Computed values

We ran r²SCAN on monoclinic CaPtAs2 [P2/m] and found that its imaginary part of the dielectric constant due to interband transitions at 0.5 eV is 2.5, its imaginary part of the dielectric constant due to interband transitions at 0.75 eV is 3.7, its imaginary part of the dielectric constant due to interband transitions at 1 eV is 4.9, its imaginary part of the dielectric constant due to interband transitions at 1.25 eV is 9.6, its imaginary part of the dielectric constant due to interband transitions at 1.5 eV is 19 and its imaginary part of the dielectric constant due to interband transitions at 2 eV is 13.
We ran r²SCAN on tetragonal CaPt2Zn4 [P4_2/mnm] and found that its imaginary part of the dielectric constant due to interband transitions at 3 eV is 11 and its imaginary part of the dielectric constant due to interband transitions at 5 eV is 5.1.
When tetragonal MgAg9Zn2 [P4/mmm] is calculated with r²SCAN, the imaginary part of the dielectric constant due to interband transitions at 3 eV is 4.6 and the imaginary part of the dielectric constant due to interband transitions at 5 eV is 3.4.
We ran r²SCAN on tetragonal BaSrGa2 [P4/mmm] and found that its imaginary part of the dielectric constant due to interband transitions at 3 eV is 6.1 and its imaginary part of the dielectric constant due to interband transitions at 5 eV is 4.4.
When hexagonal Ti4InC2Se [P-6m2] is calculated with r²SCAN, the imaginary part of the dielectric constant due to interband transitions at 0.5 eV is 52, the imaginary part of the dielectric constant due to interband transitions at 0.75 eV is 48, the imaginary part of the dielectric constant due to interband transitions at 1 eV is 34, the imaginary part of the dielectric constant due to interband transitions at 1.25 eV is 28, the imaginary part of the dielectric constant due to interband transitions at 1.5 eV is 19 and the imaginary part of the dielectric constant due to interband transitions at 2 eV is 19.
When monoclinic Rh2IrZn [Cm] is calculated with r²SCAN, the imaginary part of the dielectric constant due to interband transitions at 0.5 eV is 133, the imaginary part of the dielectric constant due to interband transitions at 0.75 eV is 91, the imaginary part of the dielectric constant due to interband transitions at 1 eV is 71, the imaginary part of the dielectric constant due to interband transitions at 1.25 eV is 58, the imaginary part of the dielectric constant due to interband transitions at 1.5 eV is 48 and the imaginary part of the dielectric constant due to interband transitions at 2 eV is 28.
When cubic Ba3Pd4Ga4 [I-43m] is calculated with r²SCAN, the imaginary part of the dielectric constant due to interband transitions at 0.5 eV is 75, the imaginary part of the dielectric constant due to interband transitions at 0.75 eV is 53, the imaginary part of the dielectric constant due to interband transitions at 1 eV is 39, the imaginary part of the dielectric constant due to interband transitions at 1.25 eV is 22, the imaginary part of the dielectric constant due to interband transitions at 1.5 eV is 16 and the imaginary part of the dielectric constant due to interband transitions at 2 eV is 9.2.
When rhombohedral Sn4As3 [R-3m] is calculated with r2SCAN+rVV10, the imaginary part of the dielectric constant due to interband transitions at 3 eV is 14 and the imaginary part of the dielectric constant due to interband transitions at 5 eV is 3.8.
We ran r²SCAN on rhombohedral Sc3AgC [R-3c] and found that its imaginary part of the dielectric constant due to interband transitions at 3 eV is 11 and its imaginary part of the dielectric constant due to interband transitions at 5 eV is 7.8.
When orthorhombic YSnSi [Cmcm] is calculated with r²SCAN, the imaginary part of the dielectric constant due to interband transitions at 3 eV is 15 and the imaginary part of the dielectric constant due to interband transitions at 5 eV is 9.7.
We ran r²SCAN on monoclinic La5NbN6 [C2/m] and found that its imaginary part of the dielectric constant due to interband transitions at 0.5 eV is 19, its imaginary part of the dielectric constant due to interband transitions at 0.75 eV is 9.0, its imaginary part of the dielectric constant due to interband transitions at 1 eV is 5.4, its imaginary part of the dielectric constant due to interband transitions at 1.25 eV is 3.2, its imaginary part of the dielectric constant due to interband transitions at 1.5 eV is 1.9 and its imaginary part of the dielectric constant due to interband transitions at 2 eV is 3.0.
When GdIn [Pmmm] is calculated with r²SCAN, the imaginary part of the dielectric constant due to interband transitions at 0.5 eV is 39, the imaginary part of the dielectric constant due to interband transitions at 0.75 eV is 32, the imaginary part of the dielectric constant due to interband transitions at 1 eV is 27, the imaginary part of the dielectric constant due to interband transitions at 1.25 eV is 18, the imaginary part of the dielectric constant due to interband transitions at 1.5 eV is 17 and the imaginary part of the dielectric constant due to interband transitions at 2 eV is 19.
When BaSrPdGa [R3m] is calculated with r2SCAN+rVV10, the imaginary part of the dielectric constant due to interband transitions at 3 eV is 3.4 and the imaginary part of the dielectric constant due to interband transitions at 5 eV is 2.7.
We ran r²SCAN on Zr4Al2CN [P-3m1] and found that its imaginary part of the dielectric constant due to interband transitions at 0.5 eV is 28, its imaginary part of the dielectric constant due to interband transitions at 0.75 eV is 27, its imaginary part of the dielectric constant due to interband transitions at 1 eV is 26, its imaginary part of the dielectric constant due to interband transitions at 1.25 eV is 24, its imaginary part of the dielectric constant due to interband transitions at 1.5 eV is 21 and its imaginary part of the dielectric constant due to interband transitions at 2 eV is 16.
When hexagonal NdRu3B2 [P6/mmm] is calculated with r²SCAN, the imaginary part of the dielectric constant due to interband transitions at 3 eV is 16 and the imaginary part of the dielectric constant due to interband transitions at 5 eV is 6.7.
We ran r²SCAN on cubic ScHfNiPt [F-43m] and found that its imaginary part of the dielectric constant due to interband transitions at 0.5 eV is 80, its imaginary part of the dielectric constant due to interband transitions at 0.75 eV is 23, its imaginary part of the dielectric constant due to interband transitions at 1 eV is 14, its imaginary part of the dielectric constant due to interband transitions at 1.25 eV is 8.6, its imaginary part of the dielectric constant due to interband transitions at 1.5 eV is 7.9 and its imaginary part of the dielectric constant due to interband transitions at 2 eV is 8.8.
We ran r²SCAN on tetragonal TmNi4As2 [P4_2/mnm] and found that its imaginary part of the dielectric constant due to interband transitions at 0.5 eV is 100, its imaginary part of the dielectric constant due to interband transitions at 0.75 eV is 58, its imaginary part of the dielectric constant due to interband transitions at 1 eV is 28, its imaginary part of the dielectric constant due to interband transitions at 1.25 eV is 24, its imaginary part of the dielectric constant due to interband transitions at 1.5 eV is 19 and its imaginary part of the dielectric constant due to interband transitions at 2 eV is 14.
When orthorhombic Sr2NiPtAl4 [Amm2] is calculated with r²SCAN, the imaginary part of the dielectric constant due to interband transitions at 3 eV is 9.8 and the imaginary part of the dielectric constant due to interband transitions at 5 eV is 5.0.
When monoclinic IrGa [C2/m] is calculated with r²SCAN, the imaginary part of the dielectric constant due to interband transitions at 3 eV is 13 and the imaginary part of the dielectric constant due to interband transitions at 5 eV is 9.7.
We ran r²SCAN on tetragonal V5Mo3 [P4/mmm] and found that its imaginary part of the dielectric constant due to interband transitions at 0.5 eV is 96, its imaginary part of the dielectric constant due to interband transitions at 0.75 eV is 47, its imaginary part of the dielectric constant due to interband transitions at 1 eV is 34, its imaginary part of the dielectric constant due to interband transitions at 1.25 eV is 29, its imaginary part of the dielectric constant due to interband transitions at 1.5 eV is 30 and its imaginary part of the dielectric constant due to interband transitions at 2 eV is 28.
When tetragonal Y2Cu3ZnAl4 [P-4m2] is calculated with r²SCAN, the imaginary part of the dielectric constant due to interband transitions at 0.5 eV is 52, the imaginary part of the dielectric constant due to interband transitions at 0.75 eV is 34, the imaginary part of the dielectric constant due to interband transitions at 1 eV is 30, the imaginary part of the dielectric constant due to interband transitions at 1.25 eV is 23, the imaginary part of the dielectric constant due to interband transitions at 1.5 eV is 14 and the imaginary part of the dielectric constant due to interband transitions at 2 eV is 6.2.
When LaYPd4In2 [P-6m2] is calculated with r²SCAN, the imaginary part of the dielectric constant due to interband transitions at 0.5 eV is 78, the imaginary part of the dielectric constant due to interband transitions at 0.75 eV is 28, the imaginary part of the dielectric constant due to interband transitions at 1 eV is 21, the imaginary part of the dielectric constant due to interband transitions at 1.25 eV is 14, the imaginary part of the dielectric constant due to interband transitions at 1.5 eV is 14 and the imaginary part of the dielectric constant due to interband transitions at 2 eV is 5.6.
We ran r2SCAN+rVV10 on Ac4Bi2N2S [C2/m] and found that its imaginary part of the dielectric constant due to interband transitions at 0.5 eV is 2.2, its imaginary part of the dielectric constant due to interband transitions at 0.75 eV is 2.0, its imaginary part of the dielectric constant due to interband transitions at 1 eV is 2.2, its imaginary part of the dielectric constant due to interband transitions at 1.25 eV is 3.2, its imaginary part of the dielectric constant due to interband transitions at 1.5 eV is 2.9 and its imaginary part of the dielectric constant due to interband transitions at 2 eV is 4.0.
When orthorhombic SrZr2Se4 [Cmcm] is calculated with r2SCAN+rVV10, the imaginary part of the dielectric constant due to interband transitions at 3 eV is 7.3 and the imaginary part of the dielectric constant due to interband transitions at 5 eV is 8.2.
We ran r2SCAN+rVV10 on 1T'-tungsten ditelluride [P2_1/m] and found that its imaginary part of the dielectric constant due to interband transitions at 3 eV is 11 and its imaginary part of the dielectric constant due to interband transitions at 5 eV is 13.
When tetragonal Sc4NiBi2 [I4/mcm] is calculated with r²SCAN, the imaginary part of the dielectric constant due to interband transitions at 3 eV is 15 and the imaginary part of the dielectric constant due to interband transitions at 5 eV is 8.2.
When tetragonal BaSr2LaPd [P4/mmm] is calculated with r²SCAN, the imaginary part of the dielectric constant due to interband transitions at 3 eV is 4.3 and the imaginary part of the dielectric constant due to interband transitions at 5 eV is 2.7.
When hexagonal CaLaPd4Sn2 [P-6m2] is calculated with r²SCAN, the imaginary part of the dielectric constant due to interband transitions at 3 eV is 8.1 and the imaginary part of the dielectric constant due to interband transitions at 5 eV is 6.8.
We ran r²SCAN on monoclinic Ca2Zn2In [C2/m] and found that its imaginary part of the dielectric constant due to interband transitions at 3 eV is 7.9 and its imaginary part of the dielectric constant due to interband transitions at 5 eV is 4.6.
We ran r²SCAN on rhombohedral Y2AsSe [R-3m] and found that its imaginary part of the dielectric constant due to interband transitions at 0.5 eV is 1.1, its imaginary part of the dielectric constant due to interband transitions at 0.75 eV is 6.3, its imaginary part of the dielectric constant due to interband transitions at 1 eV is 2.4, its imaginary part of the dielectric constant due to interband transitions at 1.25 eV is 1.2, its imaginary part of the dielectric constant due to interband transitions at 1.5 eV is 0.72 and its imaginary part of the dielectric constant due to interband transitions at 2 eV is 0.68.
We ran r²SCAN on trigonal Na3Li4Sn2 [P-3m1] and found that its imaginary part of the dielectric constant due to interband transitions at 3 eV is 13 and its imaginary part of the dielectric constant due to interband transitions at 5 eV is 3.6.
When orthorhombic NbRhZn [Imm2] is calculated with r²SCAN, the imaginary part of the dielectric constant due to interband transitions at 3 eV is 20 and the imaginary part of the dielectric constant due to interband transitions at 5 eV is 11.